Task: estimate the ωB97X-D3(BJ) result for gaseous Ge(SiH3)4⁻ (doublet, anion of: tetrakis(silyl)germane).
Answer: vibrational zero-point energy 2.636 eV

Task: estimate the ωB97M-V/SMD//B3LYP-D4 result for the aqueous cleavage of the Zn-O bond of Zn(OH)(H2O)2-OSn(OH)3 (a cluster model of an oxide of In, Ga, Zn or Sn, such as IGZO or ITO) by acid hydrolysis with H3O⁺ (3 further explicit waters, etchant at 1 mol/L, hydrolysis) (remark: this method missed its lab check; the change with temperature is unreliable; a structure keeps a stray imaginary mode; the metal has fewer neighbors than in many solids, so may react far more easily than its film; the metal may hold too few waters; ωB97M-V's barriers on metals are below measured ones; forms with a further bridge, which can be much lower, were left out).
Answer: Gibbs energy of activation at 80 °C taken as the largest increase from the reactants or any preceding minimum 37.7 kJ mol⁻¹, log₁₀(k_TST/s⁻¹) per bond (80 °C, [etchant] = 1 M) 7.3, Gibbs energy of activation at 160 °C taken as the largest increase from the reactants or any preceding minimum 41.4 kJ mol⁻¹ and log₁₀(k_TST/s⁻¹) per bond (160 °C, [etchant] = 1 M) 8.0

Task: estimate the PBE0-D3(BJ) on r²SCAN+rVV10 geometries result for the reaction Si-O + H2O → Si-OH + H-O of one molecule with one Si-O bond in HfSiO4 in the amorphous state (single typical site, bond length 1.61 Å, target Si coordination: 4 O, leaving O coordination: 1 Si and 2 Hf, angles to the bond at O: 96°, 159°) (remark: barely checked against measurements; a learned potential made the glass; other bonds change too; probably about 0.2 eV too low, to judge by coupled cluster on molecules; the search is unsure in glasses with a metal; the attacked bond doesn't fully break).
Answer: energy of the transition state with respect to the separated reactants (free molecule and glass) 1.32 eV

Task: estimate the ωB97M-V//ωB97X-D3(BJ) result for the gas-phase dissociation Ir(acac)(CO) → Ir(CO) + acac (acac: acetylacetonato) (remark: not checked against measurements).
Answer: bond dissociation energy at 0 K 3.51 eV